{"formula": "ZrMoN2", "sg": "P-3m1", "xc": "LDA", "E_form [eV per atom]": -1.3}
{"formula": "BeCdSeTe", "sg": "P3m1", "xc": "PBEsol", "remark": "doubtful: it includes the strain energy of another functional's geometry", "E_form [eV per atom]": -0.4}
{"formula": "MgAgAs-type PtTiGe", "xc": "LDA", "E_form [eV per atom]": -0.9}
{"formula": "SrZrO3", "sg": "Imma", "xc": "MACE-MPA-0+D3(BJ) (machine-learned potential)", "E_form [eV per atom]": -3.5, "experiment": "SrZrO3 (Pnma): formation enthalpy = -1767.3 kJ/mol (298 K)"}
{"formula": "SnHf3S8", "sg": "P-4m2", "xc": "vdW-DF-C09", "remark": "doubtful: it includes the strain energy of another functional's geometry", "E_form [eV per atom]": -1.3}
{"formula": "Co3NiSn4", "sg": "R3", "xc": "PBE", "E_form [eV per atom]": 0.0}
{"formula": "InY3C", "sg": "Pm-3m", "xc": "SCAN", "remark": "doubtful: it includes the strain energy of another functional's geometry", "E_form [eV per atom]": -0.8}
{"formula": "HfTaN2", "sg": "C2", "xc": "SCAN", "remark": "doubtful: it includes the strain energy of another functional's geometry", "E_form [eV per atom]": -1.5}
{"formula": "NaAg4Sb2", "sg": "R-3m", "xc": "SevenNet-0 (machine-learned potential)", "E_form [eV per atom]": -0.1}
{"formula": "InSc2PAs2", "sg": "P-6m2", "xc": "SevenNet-l3i5 (machine-learned potential)", "E_form [eV per atom]": -0.6}
{"formula": "RbPbI3", "sg": "Cmcm", "xc": "PET-MAD-S 1.6 (machine-learned potential)", "E_form [eV per atom]": -1.3}
{"formula": "InAg2", "sg": "P6_3/mmc", "xc": "PBE", "E_form [eV per atom]": 0.0}